Task: estimate the the study of a defect (r2SCAN, against HSE06's band edges, with one trapped carrier's self-interaction removed) result for an Al atom occupying a Ge lattice site in ordered Sn0.875Ge0.125O2 (Immm, No. 71).
Answer: defect formation energy at mid-gap under the most favorable growth conditions 1.23 eV

Q: What does the study of a defect (r2SCAN, against HSE06's band edges) give for interstitial Si in LiNbO3-type ZnSnO3 (R3c)?
A: The defect formation energy at mid-gap under the most favorable growth conditions is -0.68 eV and the ΔEf of the interstitial (EF at mid-gap, μ of the pure element) is -4.37 eV.

Task: estimate the the study of a defect (r2SCAN+rVV10, against HSE06's band edges) result for a Sb atom occupying a Te lattice site in Be1 Hg2 Te3 (Cmc21, No. 36).
Answer: defect formation energy at mid-gap under the most favorable growth conditions 0.60 eV and defect formation energy E_f (most stable site, EF at mid-gap, growth conditions favoring the defect) 0.47 eV

Q: What does the study of a defect (r2SCAN, against HSE06's band edges) give for a Hg atom occupying a Ga lattice site in cubic gallium arsenide?
A: The defect formation energy at mid-gap under the most favorable growth conditions is 0.62 eV.

Task: estimate the the study of a defect (r2SCAN, against HSE06's band edges) result for an Ag interstitial defect in tin disulfide (Fd-3m, No. 227).
Answer: defect formation energy at mid-gap under the most favorable growth conditions -0.64 eV and ΔEf of the interstitial (EF at mid-gap, μ of the pure element) -0.64 eV

Task: estimate the the study of a defect (r2SCAN, against HSE06's band edges) result for a Co atom occupying a Sn lattice site in In2 O6 Sn1 Zn1 (R3, No. 146).
Answer: defect formation energy at mid-gap under the most favorable growth conditions 1.46 eV

Q: What does the study of a defect (r2SCAN, against HSE06's band edges, with one trapped carrier's self-interaction removed) give for an In atom occupying a Si lattice site in alpha-silicon nitride (P31c, No. 159)?
A: The defect formation energy at mid-gap under the most favorable growth conditions is 2.46 eV.

Q: What does the study of a defect (r2SCAN+rVV10, against HSE06's band edges) give for a F interstitial defect in As3 Sb1 Te6 (P21/m, No. 11)?
A: The defect formation energy at mid-gap under the most favorable growth conditions is 0.76 eV and the ΔEf of the interstitial (EF at mid-gap, μ of the pure element) is -2.48 eV.